We ran HSE06 on an O atom (bonded to 2 Si at 1.61 to 1.62 Å with an angle of 141°; 2.0 Å from the defect's centre; 1.8 Å into the amorphous SiO2 from the interface) at a Si dangling bond (backed by two O and one Si) with added F (charge 0; 1.7 Å into the amorphous SiO2 from the interface) in a stack of SiO2-on-silicon system with (110) substrate orientation (remark: one small model of the interface) and found that its net charge on O from ground-state IAO population analysis is -0.91 e.
We ran HSE06 on an added O atom (bonded to 1 H at 0.96 Å and 2 Al at 1.84 to 2.05 Å; 0.7 Å into the amorphous Al2O3 from the interface) at an As dangling bond (backed by one Al, one Ga and one In) with added OH (charge -1; spin moment 1 μB; 0.1 Å into the In0.5Ga0.5As from the interface) in a stack of Al2O3 on the As-terminated In0.5Ga0.5As(001) surface (remark: one small model of the interface; the alloy is an ordered stand-in; the passivant doesn't stay bonded at the defect; the defect has rebonded away from its first site) and found that its net charge on O from ground-state IAO population analysis is -0.78 e.
When an O atom (bonded to 1 O at 1.42 Å and 2 In at 2.20 to 2.22 Å; 3.6 Å from the defect's centre; 3.1 Å into the amorphous In2O3 from the interface) at an In vacancy with added 3 H (charge +6; 3.0 Å into the amorphous In2O3 from the interface) in a stack of amorphous HfO2 on an amorphous In2O3 substrate is calculated with HSE06 (remark: one small model of the interface; includes a wider rearrangement of the stack; an unsure alignment), the net charge on O from ground-state IAO population analysis is -0.41 e.
We ran HSE06 on an O atom (bonded to 3 Al at 1.78 to 1.84 Å; 3.4 Å from the defect's centre; 4.6 Å into the amorphous Al2O3 from the other interface) at an O vacancy (charge +2; 5.2 Å into the amorphous Al2O3 from the interface) in a stack of amorphous ZrO2 on amorphous Al2O3 (remark: one small model of the interface; includes a wider rearrangement of the stack) and found that its net charge on O from ground-state IAO population analysis is -0.89 e.
We ran HSE06 on an O atom (bonded to 3 Al at 1.77 to 1.85 Å; 2.7 Å from the defect's centre; 2.4 Å into the amorphous Al2O3 from the interface) at an O vacancy (charge -1; spin moment 1 μB; at the interface) in a stack of (100)-oriented orthorhombic Hf0.5Zr0.5O2 on amorphous Al2O3 (remark: one small model of the interface; the alloy is an ordered stand-in) and found that its net charge on O from ground-state IAO population analysis is -0.90 e.
We ran HSE06 on an O atom (bonded to 1 Si at 1.69 Å and 2 Hf at 2.08 to 2.31 Å; 2.5 Å from the defect's centre; 0.2 Å into the amorphous SiO2 from the SiO2/HfO2 interface nearest the channel's upper face) at an O vacancy (charge 0; 2.1 Å into the amorphous SiO2 from the SiO2/HfO2 interface nearest the channel's upper face) in a stack of film of HfO2 on SiO2-covered Si(001) (remark: one small model of the interface) and found that its net charge on O from ground-state IAO population analysis is -0.84 e.
When an O atom (bonded to 3 Al at 1.72 to 1.87 Å; 1.8 Å into the amorphous Al2O3 from the interface) in a stack of Al2O3 on the Ga-terminated GaSb(001) surface is calculated with HSE06 (remark: one small model of the interface), the net charge on O from ground-state IAO population analysis is -0.91 e.
When an O atom (bonded to 1 H at 0.96 Å and 1 Ge at 1.74 Å with an angle of 117°; bonded to the added H; 1.9 Å into the amorphous GeO2 from the interface) at interstitial H (charge 0; spin moment 1 μB; 2.4 Å into the amorphous GeO2 from the interface) in a stack of GeO2-on-germanium system with (001) substrate orientation is calculated with HSE06 (remark: one small model of the interface; the H stays a proton, with its electrons on the stack's own atoms), the net charge on O from ground-state IAO population analysis is -0.79 e.
We ran HSE06 on an O atom (bonded to 1 Ga at 1.88 Å and 3 Zn at 2.02 to 2.17 Å; 5.0 Å from the defect's centre; 5.8 Å into the amorphous InGaZn4O7 from the other interface) at an O vacancy (charge 0; 5.5 Å into the amorphous InGaZn4O7 from the interface) in a stack of amorphous HfO2 on an amorphous InGaZn4O7 substrate (remark: one small model of the interface) and found that its net charge on O from ground-state IAO population analysis is -1.18 e.
We ran HSE06 on an O atom (bonded to 1 Si at 1.62 Å and 2 Hf at 2.06 to 2.34 Å; 4.0 Å from the defect's centre; 0.9 Å into the amorphous HfO2 from the interface) at an O vacancy with added H (charge +1; 1.2 Å into the amorphous HfO2 from the interface) in a stack of amorphous HfO2 on amorphous SiO2 (remark: one small model of the interface) and found that its net charge on O from ground-state IAO population analysis is -0.84 e.